Within DFT-r2SCAN, substitutional S on the Al sublattice at the Σ5 (310)/[001] STGB in θ-CuAl$_{2}$ (solute concentration at the boundary of 1 atom/0.91 nm²) (remark: not checked against measurements) is found to have a segregation energy from a substitutional site in bulk CuAl2 (negative if bound) (most stable site) of -1.02 eV.